DFT results

We ran r2SCAN+rVV10//rev-vdW-DF2 on CH2C(C)N adsorbed on Si-terminated hexagonal MoSi2(10-11) (remark: the same calculation in rev-vdW-DF2 missed its lab check) and found that its formation energy referenced to gas-phase CH₄, NH₃ and H₂ is 4.05 eV.